Calculated properties

According to MACE-MPA-0+D3(BJ) (machine-learned potential), InSbS<sub>3</sub> in P3m1, trigonal has a volume of 23 Å³ per atom. At the LAK level, SrPbSn<sub>2</sub>O<sub>6</sub> in I-42m, tetragonal (under biaxial strain of +3% in the (100) plane) shows a volume of 14 Å³ per atom. At the PET-OMAD-S (machine-learned potential) level, TlInB<sub>2</sub>O<sub>6</sub> in R-3, rhombohedral shows a volume of 11 Å³ per atom. According to HSEsol, Sc<sub>5</sub>SeS<sub>4</sub> in Immm, orthorhombic (uniaxial strain ε = -1.5% along [100]) has a volume of 17 Å³ per atom. At the DFT-PBEsol level, In2AlGaSe4 in P1 shows a volume of 26 Å³ per atom. At the rev-vdW-DF2 level, WTi<sub>2</sub>S<sub>4</sub>Se<sub>2</sub> in P-6m2, hexagonal shows a volume of 20 Å³ per atom. According to DFT-r2SCAN, Zn<sub>6</sub>InO<sub>8</sub> in Fm-3m, cubic has a volume of 14 Å³ per atom. According to DFT (LDA), Pb<sub>6</sub>SiGeO<sub>2</sub> in P4/mmm, tetragonal has a volume of 23 Å³ per atom. According to DFT-r2SCAN, MoPt<sub>5</sub>Cu<sub>4</sub> in P4/mmm, tetragonal (under biaxial strain of -2% in the (001) plane) has a volume of 14 Å³ per atom. At the r²SCAN+rVV10 level, Ta<sub>2</sub>Mo<sub>8</sub>AlNi in P-1, triclinic shows a volume of 15 Å³ per atom. According to PET-MAD-S 1.6 (machine-learned potential), Sc<sub>4</sub>N<sub>2</sub>Te<sub>3</sub> in Pnma, orthorhombic (uniaxial strain ε = +3% along [100]) has a volume of 23 Å³ per atom. At the DFT-PBEsol level, chalcopyrite ZnSiP<sub>2</sub> shows a volume of 19 Å³ per atom.